crystal; space group; case; functional; remark; result
Ba1 Ge2 Pd1 Rh1; C2; -; MACE-MPA-0 (machine-learned potential); doubtful; energy relative to the I-4m2 order -17.87 meV/atom
Ga1 Mn2 S8 Ti3; R3̄m; in the Mn₂Cr₃GaS₈ lattice; MACE-MPA-0 (machine-learned potential); -; "elastic constant C44 28.34 GPa; Poisson's ratio (Hill average) 0.338; longitudinal speed of sound in a polycrystal 6.002 km/s; transverse speed of sound in a polycrystal 2.967 km/s; elastic Debye temperature 371.1 K"
BeAs2; C2/c; +1.6% biaxial strain in the (001) plane, other dimensions held; TPSSh; -; theoretical smallest direct gap 0.957 eV
Ga1 Gd1 Hg1; P6₃/mmc; -; DFT-PBEsol; -; volume 21.9 Å³ per atom
V2Re7; P-3m1; -2.4% biaxial strain in the (0001) plane, other dimensions held; DFT-HSE06; -; "density of states within about 0.2 eV of the Fermi level 0.577 states/eV per atom; energy relative to the unstrained cell 43.93 meV/atom; mean in-plane stress, positive in tension -22.03 GPa"
Ga1 In3 P3 Sb1; Amm2; -; r²SCAN+SOC; -; theoretical band gap 0.45 eV
Cd1 Rh7; Fm3̄m; -; DFT-HSE06; -; volume 14.1 Å³ per atom
Al1 La1 O6 P2; R3̄m; pressure: 5 GPa; mTASK; -; theoretical smallest direct gap 4.147 eV